First-principles data

[PBEsol] polar orthorhombic (Pca21) Hf0.5Zr0.5O2 with Ce on 6.25% of the cation sites, stress-free, one quasi-random Hf15Zr15Ce2O64 cell, lowest unconstrained path found for polarization reversal in 32 formula units (remark: not checked against measurements; its saddle is one of uniform reversal): ferroelectric switching barrier = 45.5 meV per formula unit
[HSE06 on r²SCAN+rVV10 geometries] wurtzite-type Al0.75Sc0.25N with yttrium substituted on 16.7% of the cation sites, (0001)-oriented film at -3% epitaxial strain, biaxial, one Al28Sc12Y8N48 special quasirandom structure, uniform switching through the hexagonal layered (h-BN-type) phase (remark: not checked against measurements): ferroelectric switching barrier = 420.8 meV per formula unit
[PBEsol] polar Pca2₁ Hf0.5Zr0.5O2 with cation-site fractions of 6.25% Ca and 12.5% Nb, mechanically free, single SQS configuration Hf13Zr13Nb4Ca2O64, uniform polarization flip, spacer layers turn polar and polar layers turn into spacers (remark: not checked against measurements): ferroelectric switching barrier = 48.8 meV per formula unit, energy of the polarization-reversed state with respect to the starting state, for a fixed dopant arrangement = 4.7 meV per formula unit, Ps = ΔP/2 along the c axis = 54.4 μC/cm²
[r2SCAN] polar Pca2₁ phase of ZrO2 with 3.12 cat.% Mg and compensating vacancies on 1.56% of O sites, ε = 0% (biaxial), (001) film, Zr31MgO63 SQS supercell, uniform P reversal, spacer and polar layers trading places (remark: not checked against measurements): ferroelectric switching barrier = 38.2 meV per formula unit, energy of the polarization-reversed state with respect to the starting state, for a fixed dopant arrangement = 18.2 meV per formula unit, Ps = ΔP/2 along the c axis = 47.5 μC/cm²
[LDA] Al,Sc-codoped polar orthorhombic (Pca2_1) HfO2 with Al on 6.25% and Sc on 6.25% of the cation sites and compensating vacancies on 3.12% of the O sites, zero external stress, single Hf28Al2Sc2O62 SQS cell, concerted ferroelectric switching by O migration across the cation layers via Pbcm (remark: not checked against measurements): ferroelectric switching barrier = 172.9 meV per formula unit, energy of the polarization-reversed state with respect to the starting state, for a fixed dopant arrangement = 30.9 meV per formula unit, Ps = ΔP/2 along the c axis = 77.3 μC/cm²
[HSE06 on r²SCAN+rVV10 geometries] polar Pca2₁ phase of Hf0.5Zr0.5O2 with 6.25 cat.% Fe and compensating vacancies on 1.56% of O sites, mechanically free, single SQS configuration Hf15Zr15Fe2O63, uniform polarization flip, spacer layers turn polar and polar layers turn into spacers (remark: not checked against measurements; may be too low, as this method's own top may lie elsewhere; another path to the same state is lower): ferroelectric switching barrier = 43.7 meV per formula unit
[r2SCAN] polar orthorhombic (Pca21) ZrO2 with Y on 6.25% of the cation sites, Ge on 3.12% of the cation sites and compensating vacancies on 1.56% of the O sites, stress-free, one quasi-random Zr29Y2GeO63 cell, uniform polarization reversal with oxygen crossing the cation planes, through Pbcm (remark: not checked against measurements): ferroelectric switching barrier = 137.5 meV per formula unit, energy of the polarization-reversed state with respect to the starting state, for a fixed dopant arrangement = 7.9 meV per formula unit, Ps = ΔP/2 along the c axis = 71.1 μC/cm²
[r²SCAN+rVV10] wurtzite GaN with Ca on 12.5% of the cation sites and compensating vacancies on 4.17% of the N sites, stress-free, one quasi-random Ga42Ca6N46 cell, uniform polarization reversal through the layered hexagonal structure (remark: not checked against measurements): ferroelectric switching barrier = 335.2 meV per formula unit, energy of the polarization-reversed state with respect to the starting state, for a fixed dopant arrangement = -6.5 meV per formula unit, Ps = ΔP/2 along the c axis = 112.8 μC/cm²